DFT results

Task: estimate the rev-vdW-DF2 result for the band of the wag of SbH2 bonded to Si (one mode per cell) at the reacting site after the step SbH3(g) → SbH2* + H* (at the two atoms of one dimer (bare Si and bare Si)) on clean Si(001)-2×1 (2.4 nm² cell) (remark: not checked against measurements; the product may have lower forms).
Answer: infrared intensity per cell for polarization perpendicular to the surface 8.2 km/mol

Task: estimate the PBEsol result for the band of the bend of OH bonded to Si (one mode per cell) at the reacting site after the step O-H* + SiPh(OMe)3 → O-SiPh(OMe)2* + MeOH on amorphous SiO2 surface with 4.1 OH groups per nm² (cell area 1.5 nm²) (remark: not checked against measurements; one small patch, and a learned potential made the glass; the product may have lower forms).
Answer: infrared intensity per cell for polarization perpendicular to the surface 32 km/mol

Q: What does PBEsol give for the band of the N-H stretch of weakly hydrogen-bonded NH bonded to two Si (2 modes per cell) at the reacting site before the step N-H* + MoCl5 → N-MoCl4* + HCl on β-phase Si3N4 (0001) surface with areal densities of 6.0 NH2/nm² and 6.0 NH/nm² (cell area 1.5 nm²) (remark: not checked against measurements)?
A: The infrared intensity per cell for polarization perpendicular to the surface is 37 km/mol.